Simulation summary

compound & system & functional & remark & result \\
\hline
monoclinic Ga$_{2}$O$_{3}$ & substitutional N impurity at the O site (N$_{\mathrm{O}}$), on O bonded to 3 Ga at 1.91 Å on average, magnetization 1 μB per cell at charge +4 and 0 μB per cell at charge +3 & HSE & it has rearranged away from the named sites; the same atoms are lower as another defect; one charge is never the lowest (negative U); the spin is unsure & transition level ε(+4/+3) measured from the VBM 1.09 eV; transition level ε(+4/+3) measured down from the CBM 3.12 eV \\
InGaZnO4 (R3m) with Zr on 11.1% of the Ga sites (1.4×10²¹ cm⁻³) & crystal with Ga and Zn in separate layers, periodic array of neutral dopants, at the undoped r2SCAN lattice, no spin-orbit coupling & HSE06 on r2SCAN geometries & this method missed its lab check & theoretical energy gap change due to doping, between the band edges of host character -0.028 eV \\